Simulation summary

Compound	System	Functional	Remark	Energy of the initial state relative to the neutral dangling bond alone and HF in the gas [eV]
Si dangling bond with mixed Ge/O/Si backbonding near the interface of a HfO2/SiO2 stack on Si0.5Ge0.5(001) pseudomorphic to Si	0.4 Å into the Si0.5Ge0.5 from interface 4, the lower (001) face of Si0.5Ge0.5 against SiO2, total charge 0, reaction: among the atoms of Si• + HF, a step that breaks Hf-F and forms Si-F	r2SCAN+rVV10	one path at one site in one model; the reactants have a lower arrangement; not checked against measurements	-2.15